At the DD-r2SCAN level, a gallium vacancy defect adjacent to a tin-on-gallium substitution (Vac_Ga–Sn_Ga) in wurtzite gallium(III) nitride (P63mc) (total spin moment of 1 μB in the -1 charge state and 0 μB in the -2 charge state) (remark: such values missed their lab check) shows a lattice relaxation energy in charge state -1, starting from the relaxed structure of charge state -2 of 0.61 eV, a Huang–Rhys factor S for relaxation in charge state -1 from the geometry of charge state -2 of 14, an effective phonon energy ħΩ in charge state -1, along the -1/-2 configuration coordinate of 38 meV, a lattice relaxation energy in charge state -2, starting from the relaxed structure of charge state -1 of 0.68 eV, a Huang–Rhys factor S for relaxation in charge state -2 from the geometry of charge state -1 of 14 and an effective phonon energy ħΩ in charge state -2, along the -1/-2 configuration coordinate of 42 meV.